- Ga4Mn (Im-3m): r2SCAN meta-GGA V/N 17.3 Å³ per atom